tetragonal AlAgCu2 [P4mm] / DFT-PBEsol / electrical resistivity at 300 K 6 uOhm cm
tetragonal TiTaV2Ge2 [P4mm] / LAK / average volume per atom 16 Å³ per atom
rhombohedral ordered In0.2Ga0.8P0.6Sb0.4 [R3m], +3% biaxial strain in the (0001) plane, other dimensions held / DFT-r2SCAN / mean distance to the closest neighbouring atom 2.506 Å / shortest Sb nearest-neighbour distance 2.626 Å / largest Sb–ligand distance in the first coordination shell 2.683 Å
orthorhombic TiTaCo2Si2 [Amm2], -3.6% biaxial strain in the (010) plane / DFT-r2SCAN / unit-cell parameter a 3.689 Å / b-axis length 3.407 Å / c-axis length 12.21 Å / theoretical density 8.718 g/cm³ / mean distance to the closest neighbouring atom 2.489 Å / shortest Co nearest-neighbour distance 2.458 Å
orthorhombic MoCo5 [Cmmm], on the lattice of MoPd5 / MACE-MPA-0 (machine-learned potential) / lowest optical-branch frequency at the BZ center (negative for an imaginary mode) 44.90 cm-1
tetragonal Si5CGe4 [I-4m2], at 6 GPa / DFT-PBEsol / average volume per atom 18 Å³ per atom
PbZn3S2Se2 [Cmm2] / PBEsol+D3 / electron band mass 0.28 m_e
rhombohedral CaSc2TiO6 [R-3] / DFT-r2SCAN (remark: without LO-TO splitting) / highest optical phonon frequency at Γ 645 cm-1